HfCl2 (space group Fmm2), on the lattice of TiCl2 | HSE06+D3 | calculated E_g^dir 2.277 eV